r2SCAN+rVV10 predicts that the Fe_{Ni} defect in RhNiCu₂Al₄ (C2) (1 of 4 replaced) has a density of states N(E) averaged over approximately E_F ± 0.4 eV of 0.312 states/eV per atom, a spin polarization P close to the Fermi level of -1.15 %, a net spin magnetization integrated over the cell of 1.387 μ_B and a maximum site-projected spin moment of 1.649 μ_B.
DFT-r2SCAN predicts that the In_{Sn} defect in Zr₅ZnSn₃ (P6₃/mcm) (1 of 12 replaced) has a substitution energy E_sub of 0.7 eV.